{"formula": "Ca₂Mg₂AgAu₃Zn₂", "sg": "C2, monoclinic", "xc": "DFT-PBEsol", "DOS within ~0.2 eV of E_F [states/eV per atom]": 0.413}
{"formula": "V₃Hf₃GeSi₂", "sg": "P6̄2m, hexagonal", "xc": "optB86b-vdW", "DOS within ~0.2 eV of E_F [states/eV per atom]": 0.699}